Simulation summary

* RbTe (rubidium telluride) (P-62m, #189): r2SCAN crystal density 3.66 g cm⁻³, energy above the lowest-energy combination of other phases -18 meV/atom, E_coh per atom 2.53 eV atom⁻¹
* Hf₅Ge₃Te₄ (P-3m1, #164): r²SCAN+rVV10 crystal density 9.11 g cm⁻³, energy above the lowest-energy combination of other phases 12 meV/atom, E_coh per atom 5.48 eV atom⁻¹, total density of states (TDOS) at EF 0.22 per eV per atom
* tetragonal KN₃ (I4/mcm, #140): r²SCAN+rVV10 crystal density 2.13 g cm⁻³, energy above the lowest-energy combination of other phases -43 meV/atom, E_coh per atom 4.07 eV atom⁻¹; vs measured: density 2.04 g/cm³ (body-centred tetragonal)
* CsPdBr₃ (cesium palladium bromide) (Pm-3m, #221): optB86b-vdW crystal density 5.51 g cm⁻³, energy above the lowest-energy combination of other phases -23 meV/atom, total density of states (TDOS) at EF 0.25 per eV per atom
* Hf₃Zr₃N (hafnium zirconium nitride) (P31m, #157): r2SCAN crystal density 9.67 g cm⁻³, E_coh per atom 6.43 eV atom⁻¹, total density of states (TDOS) at EF 0.772 per eV per atom
* Cs₃FeO₅P (Cc, #9): r²SCAN+U crystal density 4.25 g cm⁻³, energy above the lowest-energy combination of other phases 128 meV/atom
* BaCuVSe₄ (barium copper vanadium selenide) (P4/n, #85): r²SCAN+rVV10 crystal density 5.32 g cm⁻³, energy above the lowest-energy combination of other phases 6 meV/atom, E_coh per atom 4.31 eV atom⁻¹
* NaGaBr2Cl2 (Cmcm): r²SCAN+rVV10 crystal density 3.22 g cm⁻³, energy above the lowest-energy combination of other phases 17 meV/atom, E_coh per atom 3.08 eV atom⁻¹
* CrMnTe₂I (Pnma, #62): r²SCAN+rVV10 crystal density 5.86 g cm⁻³, energy above the lowest-energy combination of other phases 35 meV/atom, E_coh per atom 3.29 eV atom⁻¹
* Rh₂VGe (rhodium vanadium germanide) (I4/mmm, #139): r2SCAN crystal density 10.02 g cm⁻³, energy above the lowest-energy combination of other phases -36 meV/atom, E_coh per atom 5.39 eV atom⁻¹, total density of states (TDOS) at EF 0.73 per eV per atom
* TiSiP (P4/nmm, #129): r2SCAN crystal density 4.02 g cm⁻³, E_coh per atom 4.95 eV atom⁻¹, total density of states (TDOS) at EF 0.33 per eV per atom
* CaBeF4 (I41/a): r2SCAN crystal density 3.20 g cm⁻³, energy above the lowest-energy combination of other phases 12 meV/atom, E_coh per atom 5.46 eV atom⁻¹